gaseous Ru(allyl)I(CO)3, name: (allyl)tricarbonyliodoruthenium / ωB97X-D3(BJ) / zero-point energy 2.709 eV
gaseous LaCl2I⁻, doublet, anion of: dichloroiodolanthanum / ωB97X-D3(BJ) / zero-point energy 0.052 eV
gaseous GeClI3⁺, doublet, cation of: chlorotriiodogermane / ωB97X-D3(BJ) / zero-point energy 0.106 eV / smallest harmonic wavenumber 55 cm^-1 / highest ν_harm 491 cm^-1
gaseous PI⁺, doublet, cation of: phosphorus monoiodide / ωB97X-D3(BJ) / zero-point energy 0.031 eV / ω_harm 503 cm^-1
gaseous Ta(NH2)⁺, quartet, cation of: amidotantalum / ωB97X-D3(BJ) (remark: a ground state's spin is unsure) / zero-point energy 0.652 eV
gaseous InMe2(NH3)⁺, singlet, cation of: amminedimethylindium / ωB97X-D3(BJ) / zero-point energy 2.996 eV
gaseous InCl3, name: indium trichloride / ωB97X-D3(BJ) / zero-point energy 0.092 eV
gaseous SiH2ClBr⁻, doublet, anion of: bromochlorosilane / ωB97X-D3(BJ) / zero-point energy 0.483 eV / smallest harmonic wavenumber 137 cm^-1 / highest ν_harm 2191 cm^-1
gaseous Fe(CO)4(NCMe)⁻, doublet, in loosely held pieces, anion of: (acetonitrile)tetracarbonyliron / ωB97X-D3(BJ) / zero-point energy 2.147 eV
gaseous AsH2(NCO), name: (isocyanato)arsine / ωB97X-D3(BJ) / zero-point energy 0.805 eV / smallest harmonic wavenumber 40 cm^-1 / highest ν_harm 2347 cm^-1
gaseous NI2⁺, triplet, cation of: nitrogen diiodide / ωB97X-D3(BJ) (remark: a ground state's spin is unsure) / zero-point energy 0.084 eV
gaseous Ta(NEtMe)3, name: tris(ethylmethylamido)tantalum / ωB97X-D3(BJ) / zero-point energy 9.055 eV
gaseous SiH3SiH, name: silylsilylene / ωB97X-D3(BJ) / zero-point energy 0.842 eV / smallest harmonic wavenumber 101 cm^-1 / highest ν_harm 2235 cm^-1
gaseous Al(hfac)⁻, doublet, anion of: (hexafluoroacetylacetonato)aluminium / ωB97X-D3(BJ) / zero-point energy 1.783 eV
gaseous AlBr3(SMe2)⁺, doublet, cation of: tribromo(dimethyl sulfide)aluminium / ωB97X-D3(BJ) / zero-point energy 2.236 eV
gaseous SiCl2(OSiMe3), name: dichloro(trimethylsiloxo)silicon / ωB97X-D3(BJ) / zero-point energy 3.278 eV
gaseous WCl5(OMe2)⁻, triplet, anion of: pentachloro(dimethyl ether)tungsten / ωB97X-D3(BJ) / zero-point energy 2.424 eV
gaseous GeCl3(OMe)⁺, doublet, cation of: trichloro(methoxy)germane / ωB97X-D3(BJ) / zero-point energy 1.186 eV
gaseous AsF4, name: arsenic tetrafluoride / ωB97X-D3(BJ) / zero-point energy 0.250 eV / smallest harmonic wavenumber 172 cm^-1 / highest ν_harm 766 cm^-1
gaseous Rh(hfac)(C2H4)2⁻, doublet, anion of: bis(ethylene)(hexafluoroacetylacetonato)rhodium / ωB97X-D3(BJ) / zero-point energy 4.775 eV
gaseous ZnCl(hmds), name: (bis(trimethylsilyl)amido)chlorozinc / ωB97X-D3(BJ) / zero-point energy 6.295 eV
gaseous Ta(NMe2), name: (dimethylamido)tantalum / ωB97X-D3(BJ) / zero-point energy 2.227 eV
gaseous CH3Br, name: bromomethane / ωB97X-D3(BJ) / zero-point energy 1.022 eV / smallest harmonic wavenumber 649 cm^-1 / highest ν_harm 3217 cm^-1
gaseous RhH(CO), name: carbonylhydridorhodium / ωB97X-D3(BJ) / zero-point energy 0.400 eV
gaseous Rh(CO)4, name: tetracarbonylrhodium / ωB97X-D3(BJ) / zero-point energy 0.846 eV
gaseous CoCl3⁺, quartet, rearranged, cation of: cobalt trichloride / ωB97X-D3(BJ) / zero-point energy 0.084 eV
gaseous AlCl2Br⁻, doublet, anion of: bromodichloroaluminium / ωB97X-D3(BJ) / zero-point energy 0.100 eV
gaseous ZrCl2(NH2)⁻, singlet, anion of: amidodichlorozirconium / ωB97X-D3(BJ) / zero-point energy 0.682 eV / smallest harmonic wavenumber 74 cm^-1 / highest ν_harm 3643 cm^-1
gaseous BMe(OH)⁺, singlet, cation of: hydroxo(methyl)boron / ωB97X-D3(BJ) / zero-point energy 1.423 eV / smallest harmonic wavenumber 102 cm^-1 / highest ν_harm 3842 cm^-1
gaseous ZrMe4⁺, doublet, cation of: tetramethylzirconium / ωB97X-D3(BJ) / zero-point energy 3.638 eV
gaseous Ti(OtBu)2⁻, doublet, anion of: bis(tert-butoxo)titanium / ωB97X-D3(BJ) / zero-point energy 6.819 eV
gaseous Ti(vinyl)Cl3⁺, doublet, rearranged, cation of: trichloro(vinyl)titanium / ωB97X-D3(BJ) / zero-point energy 1.293 eV